{"formula": "gas-phase reaction AsH2(OMe) → AsH2 + OMe", "xc": "PBE0-D3(BJ)", "interatomic distance from arsenic to the oxygen atom of the leaving ligand in the reactant [Å]": 1.784, "total Wiberg-Mayer bond order to the leaving ligand": 0.84, "relaxed bond force constant k_relaxed for the bond that dissociates [N/m]": 355, "Σq_Bader over the atoms of the leaving ligand, reactant state [e]": -0.59, "vertical electronic dissociation energy (unrelaxed fragments) [kJ mol⁻¹]": 285}
{"formula": "the gas-phase reaction AsCl2(OMe) → AsCl2 + OMe", "xc": "PBE0-D3(BJ)", "interatomic distance from arsenic to the oxygen atom of the leaving ligand in the reactant [Å]": 1.743, "total Wiberg-Mayer bond order to the leaving ligand": 0.90, "relaxed bond force constant k_relaxed for the bond that dissociates [N/m]": 386, "Σq_Bader over the atoms of the leaving ligand, reactant state [e]": -0.55, "vertical electronic dissociation energy (unrelaxed fragments) [kJ mol⁻¹]": 315}
{"formula": "gas-phase reaction As(OtBu)3 → As(OtBu)2 + OtBu", "xc": "PBE0-D3(BJ)", "interatomic distance from arsenic to the oxygen atom of the leaving ligand in the reactant [Å]": 1.798, "total Wiberg-Mayer bond order to the leaving ligand": 0.77, "relaxed bond force constant k_relaxed for the bond that dissociates [N/m]": 299, "Σq_Bader over the atoms of the leaving ligand, reactant state [e]": -0.61, "vertical electronic dissociation energy (unrelaxed fragments) [kJ mol⁻¹]": 328}